crystal & space group & case & theory & result \\
\hline
WCu$_5$Al$_4$ & P4/mmm, #123 & - & PBEsol & mean density of states in a window of roughly ±0.2 eV centred on E$_F$ 0.253 states/eV per atom \\
Hf$_2$Au$_3$ & P4/nmm, #129 & on the lattice of Ti2Au3 & LDA (VWN) & mean density of states in a window of roughly ±0.2 eV centred on E$_F$ 0.365 states/eV per atom \\
FeIn & P6/mmm, #191 & - & HISS & mean density of states in a window of roughly ±0.2 eV centred on E$_F$ 0.333 states/eV per atom; spin polarisation near the Fermi level -27.74 %; largest single-site spin moment (m$_{max}$) 2.971 Bohr magnetons \\
Ta2W2Mo & I4mm & +3% uniaxial strain along [100] & HSE06 & mean density of states in a window of roughly ±0.2 eV centred on E$_F$ 0.452 states/eV per atom; energy relative to the unstrained structure 14.87 meV per atom; uniaxial stress (tension positive) 9.293 GPa \\
LiAu$_2$ZnAl & P3m1, #156 & - & PBEsol+D3(BJ) & mean density of states in a window of roughly ±0.2 eV centred on E$_F$ 0.296 states/eV per atom \\
VGa$_3$ & I4/mmm, #139 & - & PBEsol+SOC & mean density of states in a window of roughly ±0.2 eV centred on E$_F$ 0.256 states/eV per atom \\
tetragonal yttrium dicarbide & I4/mmm, #139 & +1% uniaxial strain along [110] & PBEsol & mean density of states in a window of roughly ±0.2 eV centred on E$_F$ 0.253 states/eV per atom; average v$_F$ 9.345 10⁵ m/s; energy relative to the unstrained structure 0.890 meV per atom; uniaxial stress (tension positive) 2.098 GPa \\
Sn$_3$GeSi$_2$ & Imm2, #44 & - & optB88-vdW & mean density of states in a window of roughly ±0.2 eV centred on E$_F$ 0.068 states/eV per atom \\
NbS & I41md & - & HSE06 & mean density of states in a window of roughly ±0.2 eV centred on E$_F$ 0.467 states/eV per atom; average v$_F$ 5.178 10⁵ m/s \\
ordered TaAs$_{0.5}$P$_{0.5}$ & Imm2, #44 & - & PBEsol & mean density of states in a window of roughly ±0.2 eV centred on E$_F$ 0.134 states/eV per atom; Hill shear modulus 114.2 GPa; Young's modulus (Voigt–Reuss–Hill average) 288.8 GPa; orientationally averaged unscreened plasma frequency 1.534 eV; (ρλ)_avg over directions 106.1 10⁻¹⁶ Ω m²; Poisson's ratio (Voigt–Reuss–Hill average) 0.265 \\
HfPd6Zn & P4/mmm & +1.5% biaxial strain in the (001) plane & LDA & mean density of states in a window of roughly ±0.2 eV centred on E$_F$ 0.780 states/eV per atom; energy relative to the unstrained structure 3.115 meV per atom; mean biaxial stress (tension positive) 2.413 GPa \\
TiIrPtFe & Pmmm, #47 & - & PBEsol & mean density of states in a window of roughly ±0.2 eV centred on E$_F$ 0.850 states/eV per atom; average v$_F$ 3.395 10⁵ m/s; spin polarisation near the Fermi level -17.89 %; Hill shear modulus 133.2 GPa; Young's modulus (Voigt–Reuss–Hill average) 332.2 GPa; largest single-site spin moment (m$_{max}$) 2.120 Bohr magnetons \\